{"compound": "AlGaInO6Sc", "space_group": "R3, rhombohedral", "system": "point defect V_Ga×, supercell of 40 atoms", "method": "PBEsol", "mean outward shift of the defect site's first shell of neighbours [Å]": 0.230, "largest shift of a host atom [Å]": 0.360}
{"compound": "AgCr2Te4", "space_group": "I41/amd, tetragonal", "system": "point defect Li_Ag, substitution level 1/4", "method": "PBEsol", "substitution energy [eV]": -1.1}